First-principles data

Crystal; Space group; Theory; Result
ThCdAsN; R-3m; r2SCAN; "absolute value of eQV_zz/h at the nitrogen nucleus 0.781 MHz; highest NQR transition frequency for N 0.586 MHz"
SrSn₆Bi₂; C2/m, No. 12; r2SCAN+rVV10; "absolute value of eQV_zz/h at the bismuth nucleus 319 MHz; highest NQR transition frequency for Bi 50.9 MHz"
BaSrS2; P4/nmm; r2SCAN+rVV10; "absolute value of eQV_zz/h at the strontium nucleus 19.6 MHz; highest NQR transition frequency for Sr 3.27 MHz"
LaCoRhSn₂; P4/nmm, No. 129; r2SCAN; "absolute value of eQV_zz/h at the cobalt nucleus 21.1 MHz; highest NQR transition frequency for Co 4.35 MHz; V_zz(Rh) -1.17 ×10²¹ V/m²; η of the EFG at Rh 0.82"
Cs₂CoTiS₄; Fddd, No. 70; r2SCAN+rVV10; "absolute value of eQV_zz/h at the cobalt nucleus 65.4 MHz; highest NQR transition frequency for Co 14.0 MHz; V_zz(Ti) -2.44 ×10²¹ V/m²; η of the EFG at Ti 0.35; absolute value of eQV_zz/h at the titanium nucleus 14.6 MHz; highest NQR transition frequency for Ti 3.09 MHz"
NaScSi₂O₆ pyroxene; -; r2SCAN; "absolute value of eQV_zz/h at the scandium nucleus 5.48 MHz; highest NQR transition frequency for Sc 1.16 MHz; V_zz(Si) -3.20 ×10²¹ V/m²; η of the EFG at Si 0.10"
Sc₅NS₄; I4/m, No. 87; r2SCAN; "absolute value of eQV_zz/h at the sulfur nucleus 1.95 MHz; highest NQR transition frequency for S 1.02 MHz"
Y₂Fe₄RhB₄; Fmmm, No. 69; r2SCAN; "absolute value of eQV_zz/h at the boron nucleus 0.856 MHz; highest NQR transition frequency for B 0.435 MHz"
LiInAs; P-3m1, No. 164; r2SCAN; "absolute value of eQV_zz/h at the indium nucleus 207 MHz; highest NQR transition frequency for In 34.5 MHz; V_zz(As) -6.09 ×10²¹ V/m²; η of the EFG at As 0.00; absolute value of eQV_zz/h at the arsenic nucleus 45.8 MHz; highest NQR transition frequency for As 22.9 MHz"
CsOH (cesium hydroxide); Pnma, No. 62; r2SCAN; "absolute value of eQV_zz/h at the oxygen nucleus 7.66 MHz; highest NQR transition frequency for O 2.30 MHz; V_zz(H) 4.08 ×10²¹ V/m²; η of the EFG at H 0.00; absolute value of eQV_zz/h at the hydrogen nucleus 0.282 MHz; highest NQR transition frequency for H 0.211 MHz"
Ca₂ZrTiO₆; P2₁/c, No. 14; r2SCAN; "absolute value of eQV_zz/h at the zirconium nucleus 7.23 MHz; highest NQR transition frequency for Zr 1.93 MHz; V_zz(Ti) 0.72 ×10²¹ V/m²; η of the EFG at Ti 0.95; absolute value of eQV_zz/h at the titanium nucleus 4.31 MHz; highest NQR transition frequency for Ti 0.833 MHz"
CuNiCr₂O₈; C2/m, No. 12; r2SCAN+U; "absolute value of eQV_zz/h at the nickel nucleus 1.80 MHz; highest NQR transition frequency for Ni 0.987 MHz; V_zz(Cr) 2.15 ×10²¹ V/m²; η of the EFG at Cr 0.67; absolute value of eQV_zz/h at the chromium nucleus 7.80 MHz; highest NQR transition frequency for Cr 4.18 MHz"
K₃Sc₂SbTe₆; C2/m, No. 12; r2SCAN+rVV10; "absolute value of eQV_zz/h at the antimony nucleus 42.0 MHz; highest NQR transition frequency for Sb 12.6 MHz"
CsCoNpS₃; Cmcm, No. 63; r2SCAN+rVV10; "absolute value of eQV_zz/h at the cobalt nucleus 34.6 MHz; highest NQR transition frequency for Co 7.33 MHz"
RbCuGaF₆; C2, No. 5; r2SCAN+U; "absolute value of eQV_zz/h at the copper nucleus 144 MHz; highest NQR transition frequency for Cu 71.9 MHz; V_zz(Ga) 2.78 ×10²¹ V/m²; η of the EFG at Ga 0.71; absolute value of eQV_zz/h at the gallium nucleus 11.5 MHz; highest NQR transition frequency for Ga 6.20 MHz"
Zr₅TaGe₄; P4/m, No. 83; r2SCAN; "absolute value of eQV_zz/h at the germanium nucleus 34.3 MHz; highest NQR transition frequency for Ge 5.68 MHz"
FeGa₂Se₂S₂; C2, No. 5; r2SCAN; "absolute value of eQV_zz/h at the sulfur nucleus 16.3 MHz; highest NQR transition frequency for S 8.69 MHz"
CaBiRuO6; P-31c; r2SCAN; "absolute value of eQV_zz/h at the bismuth nucleus 174 MHz; highest NQR transition frequency for Bi 28.9 MHz; V_zz(Ru) 1.03 ×10²¹ V/m²; η of the EFG at Ru 0.27; absolute value of eQV_zz/h at the ruthenium nucleus 11.4 MHz; highest NQR transition frequency for Ru 3.39 MHz"
CuSO4; Pnma; r2SCAN; "absolute value of eQV_zz/h at the sulfur nucleus 4.84 MHz; highest NQR transition frequency for S 2.48 MHz"
Sc2HfCo; Pnma; r2SCAN; "absolute value of eQV_zz/h at the hafnium nucleus 1175 MHz; highest NQR transition frequency for Hf 250 MHz; V_zz(Co) -7.45 ×10²¹ V/m²; η of the EFG at Co 0.98; absolute value of eQV_zz/h at the cobalt nucleus 75.7 MHz; highest NQR transition frequency for Co 14.5 MHz"
SrLa₂Se₄; Cmcm, No. 63; r2SCAN+rVV10; "absolute value of eQV_zz/h at the lanthanum nucleus 25.2 MHz; highest NQR transition frequency for La 5.31 MHz"
SrAm₂Ti₂O₇; I4/mmm, No. 139; r2SCAN+U; "absolute value of eQV_zz/h at the titanium nucleus 3.16 MHz; highest NQR transition frequency for Ti 0.677 MHz"
CuZn(SO₄)₂; P2₁/c, No. 14; r2SCAN+U; "absolute value of eQV_zz/h at the zinc nucleus 10.8 MHz; highest NQR transition frequency for Zn 3.06 MHz; V_zz(S) -1.71 ×10²¹ V/m²; η of the EFG at S 0.71; absolute value of eQV_zz/h at the sulfur nucleus 2.87 MHz; highest NQR transition frequency for S 1.55 MHz"
NbPd₂Zn₃; P4/mmm, No. 123; r2SCAN; "absolute value of eQV_zz/h at the palladium nucleus 47.6 MHz; highest NQR transition frequency for Pd 14.3 MHz"